According to DFT (PBE), MgPbSe2 [R-3m] (remark: doubtful) has an average high-frequency dielectric constant of 10.78 and a directionally averaged long-wavelength refractive index of 3.284. At the revPBE level, AlMn2Zn (110) [P4/mmm] (film thickness 5.8 Å) shows a magnetic moment per atom of 1.45 μB per atom. According to DFT-LDA, a (001)-oriented slab of GeIr (≈9 Å thick, Ge → Pb substitution at the outermost Ge sites) has an electron work function of 4.53 eV. According to r2SCAN meta-GGA, Cu2LaSi2 [I4/mmm] has a cell volume per atom of 17.0 Å3/atom.